Q: What does r2SCAN give for Ta incorporated on the Si sublattice in Mo3Si (Pm-3n) (remark: not checked against measurements)?
A: The Ta impurity formation energy, referenced to bulk Ta and bulk Si is 2.00 eV.

Task: estimate the HSE06 on r2SCAN geometries result for an added W atom in a-GeSe (q = +2 e, Fermi level in mid-gap, arithmetic mean over the global-minimum sites of the cells) (remark: not checked against measurements; a learned potential made the glass; charge or spin leaves the guest in some cells; an electronic state is unsure).
Answer: E_sol vs. isolated W atom -6.02 eV

Task: estimate the r2SCAN+rVV10 on rescaled r2SCAN geometries result for S bound to the Ti vacancy in Al3Ti (I4/mmm) (S with 3 Ti and 9 Al neighbors, one Al leaving its site to form the antisite Al_Ti, incl. vacancy formation, μ_S from S2(g), μ_Ti from pure Ti) (remark: not checked against measurements).
Answer: solution energy E_sol excluding zero-point energy 1.33 eV and solution energy including r2SCAN zero-point energy 1.35 eV

Task: estimate the RPBE on r2SCAN geometries result for Rh on N's site in WN (Pm-3m) (rich limits set by the pure elements or spontaneous vacancies, ignoring other compounds) (remark: not checked against measurements).
Answer: dissolution energy of Rh from bulk Rh (W-rich) 2.73 eV and dissolution energy of Rh from bulk Rh (N-rich) 3.21 eV